First-principles data

According to HSE06 with spin-orbit coupling, GaSiTe in R-3m has an Eg,dir − Eg (HSE06+SOC) of 0.42 eV and a HSE06 band gap reduction due to spin-orbit coupling of 0.10 eV.

At the HSE06 with spin-orbit coupling level, YBO3 in R32 shows an Eg,dir − Eg (HSE06+SOC) of 0.48 eV and a HSE06 band gap reduction due to spin-orbit coupling of 0.01 eV.

According to HSE06 with spin-orbit coupling, NaCl-type AgI has an Eg,dir − Eg (HSE06+SOC) of 1.70 eV and a HSE06 band gap reduction due to spin-orbit coupling of 0.29 eV.

According to HSE06 with spin-orbit coupling, Tl2O in P-3m1 has an Eg,dir − Eg (HSE06+SOC) of 0.25 eV and a HSE06 band gap reduction due to spin-orbit coupling of 0.10 eV.

According to HSE06 with spin-orbit coupling, ordered Mg0.25Cd0.25Zn0.5P in P2_1 has an Eg,dir − Eg (HSE06+SOC) of 0.24 eV and a HSE06 band gap reduction due to spin-orbit coupling of 0.02 eV.

According to HSE06 with spin-orbit coupling, BeCdZn2P4 in P2_1 has an Eg,dir − Eg (HSE06+SOC) of 0.58 eV and a HSE06 band gap reduction due to spin-orbit coupling of 0.01 eV.

According to HSE06 with spin-orbit coupling, Be2(BO3)(OH)·H2O in P1 has an Eg,dir − Eg (HSE06+SOC) of 0.22 eV and a HSE06 band gap reduction due to spin-orbit coupling of 0.00 eV.

At the HSE06 with spin-orbit coupling level, tetragonal PbO shows an Eg,dir − Eg (HSE06+SOC) of 1.11 eV and a HSE06 band gap reduction due to spin-orbit coupling of 0.05 eV.

At the HSE06 with spin-orbit coupling level, PtSnSe in Pbca shows an Eg,dir − Eg (HSE06+SOC) of 0.11 eV and a HSE06 band gap reduction due to spin-orbit coupling of -0.06 eV.